Q: What does MACE-MPA-0 (machine-learned potential) give for FeRh2Al4 [#139]?
A: The E_form is -0.72 eV/atom.

Task: estimate the DFT (LDA) result for Ta2MnFeIr2Al2 [#115].
Answer: E_form -0.60 eV/atom

Task: estimate the DFT-HSE06 result for AgGe2Te3 [C2/c] (remark: doubtful: it includes the strain energy of another functional's geometry).
Answer: E_form -0.04 eV/atom

Task: estimate the DFT-r2SCAN result for Pb3S2Te [#12] (C2/m order).
Answer: E_form -0.59 eV/atom

Task: estimate the DFT-HSE06 result for Nb4Mn [#87].
Answer: E_form 0.30 eV/atom

Q: What does r2SCAN+rVV10 give for Ta2MoTe6 [P-6m2]?
A: The E_form is -0.34 eV/atom.

Task: estimate the DFT (LDA) result for Sr2SBr2 [#166] (remark: doubtful: it includes the strain energy of another functional's geometry).
Answer: E_form -2.35 eV/atom

Q: What does BEEF-vdW give for Al5As2Sb3 [R-3m] (remark: doubtful: it includes the strain energy of another functional's geometry)?
A: The E_form is 0.00 eV/atom.